Simulation summary

With r2SCAN+U, we obtain for the (110) face of manganese gallium fluoride (MnGa$_{2}$F$_{6}$) (C2/c) (top layer F, then Ga and F and, on the other side, top layer MnF, then 2 F) a mean surface excess energy per unit area of 0.51 J m-2, a position of filled surface states above the valence band edge of 0.42 eV, an energy of the lowest unoccupied surface state below the CBM of 0.17 eV and an average isotropic surface stress (positive = tensile) of 0.4 N/m.
Calculations on the (110) surface of VMo2O6 (P42/mnm) (ending in O over 2 O) with r2SCAN yield a surface energy σ of 0.9 J m-2.
Calculations on a $\mathrm{V_{Al}}$ center in copper indium aluminum telluride (Cu$_{2}$InAlTe$_{4}$) (I$\bar{4}$2m) (in the growth that favours it most) with r2SCAN+rVV10 with HSE06 band edges yield a defect formation energy of the +1 charge state for E$_{F}$ at the valence band edge of 2.26 eV, a defect formation energy of the 0 charge state for E$_{F}$ at the valence band edge of 2.12 eV, a defect formation energy of the -1 charge state for E$_{F}$ at the valence band edge of 2.19 eV, a defect formation energy of the -2 charge state for E$_{F}$ at the valence band edge of 2.60 eV and a defect formation energy of the -3 charge state for E$_{F}$ at the valence band edge of 3.33 eV.
Calculations on the (001) face of barium hafnium sulfide (Ba$_{5}$Hf$_{4}$S$_{13}$) (I4/mmm) (top layer S, then Ba, from the bulk band edges) with r2SCAN+rVV10 yield an E$_{vac}$ − E$_{VBM}$ of 4.3 eV.
Calculations on a $\mathrm{V_{Zn}}$ center in ordered Mg$_{0.25}$Zn$_{0.75}$S (P$\bar{4}$3m) with r2SCAN with HSE06 band edges (remark: further charges may be stable) yield a luminescence band width at room temperature for capture of an electron by the defect with charge -1 of 0.39 eV.
With r2SCAN, we obtain for the aluminum–germanium anti-site defect pair in Al$_{2}$GeS (I$\bar{4}$2d) (charge: 0) a defect formation energy E$_{form}$ of a closely spaced antisite pair of 2.60 eV.
Calculations on a $\mathrm{Ti_{Ta}}$ center in GeTa$_{2}$O$_{6}$ (Cc) (site 4a at 0.16 0.25 0.37, in the growth that favours it most) with r2SCAN with HSE06 band edges yield an energy of defect formation with the Fermi level at the gap centre of 0.43 eV.
With r2SCAN+rVV10 with HSE06 band edges, we obtain for a $\mathrm{N_{Se}}$ center in zirconium triselenide (P2$_{1}$/m) (site 2e at 0.61 0.25 0.83, in the growth that favours it most) an energy of defect formation with the Fermi level at the gap centre of 2.65 eV.
Calculations on the (0001) face of intermetallic Fe$_{7}$Al$_{2}$ (P$\bar{3}$m1) (top layer a half-occupied layer of Fe, then Fe and Fe and, on the other side, top layer a half-occupied layer of Fe, then Al) with r2SCAN yield a mean surface excess energy per unit area of 2.52 J m-2 and an average isotropic surface stress (positive = tensile) of 1.6 N/m.
With HSE06, we obtain for a $\mathrm{Nb_{Zr}}$ center in CaZrGeO$_{5}$ (P$\bar{1}$) (site 1a at 0 0 0) a (+1/0) defect level above the top of the valence band of 3.89 eV, a (+1/0) defect level below the bottom of the conduction band of 1.78 eV, a (-2/-3) defect level above the top of the valence band of 5.32 eV and a (-2/-3) defect level below the bottom of the conduction band of 0.34 eV.
Calculations on the (100) face of orthorhombic lead chloride (top layer Cl, then Pb and Cl, from the bulk band edges) with HSE06 yield a CBM depth below vacuum of 3.2 eV.
Calculations on the (10$\bar{1}$2) face of calcium zinc arsenide (CaZn$_{2}$As$_{2}$) (P$\bar{3}$m1) (top layer a half-occupied layer of Ca, then Zn, from the bulk band edges) with r2SCAN yield a CBM depth below vacuum of 2.5 eV.
With HSE06, we obtain for the (100) surface of ScOI (C2/m) (ending in I over I and 2 Sc, from the bulk band edges) an E$_{vac}$ − E$_{VBM}$ of 6.3 eV.
With r2SCAN+rVV10 with HSE06 band edges, we obtain for a $\mathrm{Ba_{K}}$ center in potassium lithium indium arsenide (K$_{2}$LiInAs$_{2}$) (Cmce) (site 8f at 0 0.17 0.73, in the growth that favours it most) an energy of defect formation with the Fermi level at the gap centre of 0.17 eV.
With r2SCAN, we obtain for the (103) face of Ba$_{2}$MnZn$_{2}$As$_{2}$O$_{2}$ (I4/mmm) (top layer Ba, then Zn) a work function φ of 1.8 eV.
Calculations on the $\mathrm{P_{Se}}$–$\mathrm{Nb_{W}}$ center in 2H-tungsten diselenide (P6$_{3}$/mmc) with HSE06 yield a defect magnetic moment μ in the q = 0 state of 0 μ_B, a defect magnetic moment μ in the q = -1 state of 1 μ_B and a defect magnetic moment μ in the q = -2 state of 0 μ_B.
With r2SCAN+rVV10, we obtain for the (001) face of ordered CdSe$_{0.5}$S$_{0.5}$ (I$\bar{4}$2d) (top layer a half-occupied layer of Cd, then SeS) a surface energy σ of 0.7 J m-2.
Calculations on B on Si's site next to B on Si's site in HfSiO4 (I41/amd) with r2SCAN (remark: the host may rearrange around B_Si–B_Si(+1); a lower state of B_Si–B_Si(+1) may be missing) yield a (+1/-2) defect level above the top of the valence band of 0.74 eV.
With HSE06, we obtain for the $\mathrm{V_{O}}$–$\mathrm{W_{Hf}}$ center in baddeleyite-type hafnium oxide (remark: some electrons of W_Hf–v_O(-3) may be the host's own) a pair binding energy (> 0 is attractive) for ($\mathrm{W_{Hf}}$–$\mathrm{V_{O}}$)$^{-3}$ from $\mathrm{W_{Hf}}^{-1}$ + $\mathrm{V_{O}}^{-2}$ of 2.22 eV.
Calculations on a $\mathrm{H_{i}}$ center in Y$_{2}$MoO$_{3}$(SeO$_{3}$)$_{3}$ (P$\bar{1}$) with r2SCAN with HSE06 band edges yield a (+1/0) defect level above the top of the valence band of 2.82 eV, a (+1/0) defect level below the bottom of the conduction band of 1.36 eV, a (0/-1) defect level above the top of the valence band of 3.42 eV and a (0/-1) defect level below the bottom of the conduction band of 0.77 eV.
With r2SCAN, we obtain for dilute-limit W incorporation in rock-salt hafnium nitride (Fm$\bar{3}$m) (remark: it replaces Hf) a ΔH$_{sol}$ at saturation of 2.55 eV and a volume change of the host lattice of -2.7 Å³ per solute atom.
Calculations on the (10-1) surface of Au3F8 (P21/c) (ending in F over AuF2, F and Au, from the bulk band edges) with HSE06 yield a CBM depth below vacuum of 6.7 eV.
With r2SCAN+rVV10 with HSE06 band edges, we obtain for a $\mathrm{H_{i}}$ center in molybdenum sulfide selenide (P$\bar{3}$m1) (remark: further charges may be stable) a (+1/-1) defect level above the top of the valence band of 1.11 eV and a (+1/-1) defect level below the bottom of the conduction band of 0.16 eV.
With r2SCAN+rVV10, we obtain for AsPO$_{4}$ (Pnma) a d$_{NN}$(P–O) of 1.48 Å and a d$_{NN}$(As–O) of 1.81 Å.